Calculated properties

4H-carborundum, iron replacing silicon, on the hexagonal site of Si, net spin 4 μB at charge 0 and 5 μB at charge -1
functional: DFT (r2SCAN)
remark: such barriers missed their lab check, and real ones can be far lower
classical capture barrier from the configuration-coordinate curves (electron capture at charge 0): 1.40 eV
Marcus capture barrier (electron capture at charge 0): 1.95 eV
Marcus capture barrier (hole capture at charge -1): 0.28 eV